Calculated properties

formula	case	method	remark	estimated outward translational energy of the desorbed Ti atom after a recoil of 19.31 eV [eV]	estimated outward translational energy of the desorbed Ti atom after a recoil of 25.94 eV [eV]
initially bare TiN(100), then modified (added O: 8.4 per nm²)	recoil ejection of Ti from the surface, kick along the outward normal to the Ti atom, which has 1 Ti-N and 4 Ti-O bonds to the surface and lies 0.25 Å below the highest atom, 0.71 nm² cell at 0 K	r²SCAN molecular dynamics	not checked against measurements; the free atom's calculated spin isn't the real one's	0.20	7.33